Calculated properties

Within r2SCAN meta-GGA, silver gallium germanium sulfide in P1 is found to have a modulus of elasticity in shear of 16.7 GPa, a Young's modulus of 43.2 GPa, a Poisson ratio of 0.29, a crystal density of 3.90 g/cm³, a bulk modulus of elasticity of 33.7 GPa and a universal anisotropy factor AU of 0.91. Measurements on AgGaGeS4 (Fdd2) find a density of 3.97 g/cm³ (X-ray density, X-ray diffraction).
Within r²SCAN+rVV10, CsHgScI6 in C2 is found to have an E_form of -1.09 eV/atom.
Li4CdGe2S7 in Cc was studied in r2SCAN meta-GGA, where its cell volume per atom equals 20.9 Å³ per atom.
PbAcO2Cl in I4mm was studied in r²SCAN+rVV10, where its mean Bader basin volume V_Bader of Pb equals 25.1 Å3, its mean Bader basin volume V_Bader of Ac equals 22.7 Å3, its mean Bader basin volume V_Bader of O equals 14.3 Å3 and its mean Bader basin volume V_Bader of Cl equals 30.9 Å3.